Calculated properties

* CaLaN3 in P4/nmm: r2SCAN meta-GGA volume 15.7 Å³/atom
* Ir5Zn2SiB2 in P4/mbm: r2SCAN meta-GGA formation energy -0.40 eV/atom
* Rb2GdScO4 in P2/m: HSE06 hybrid DFT net magnetic moment 0.00 μB/atom
* CsAsSeS5 in P21/m: r2SCAN+rVV10 formation energy -0.38 eV/atom
* Er2RhSi3 in P6_3/mmc, neutral vacancy on the Er sublattice: r2SCAN meta-GGA (remark: 4f moments left out) change of the net moment by a vacancy 0.00 μB
* CoNi2Si6 in Immm: r2SCAN meta-GGA density 5.01 g/cm³, energy above competing phases -16 meV/atom, cohesive energy 5.09 eV/atom, states at Fermi level 0.12 per eV per atom
* RbKSc18Zr8O4 in Pmm2: r2SCAN meta-GGA shear modulus 43 GPa, Young's modulus 107 GPa
* La2NiSnO6 in P21/c, ion: O, by: vacancy, directions: 3: r2SCAN+U (on a learned potential's structures, which DFT didn't relax again where its forces were small, with any size correction from that potential's own relaxations) (remark: here with no correction for the supercell's size) migration barrier for O by vacancies in all three directions 1.03 eV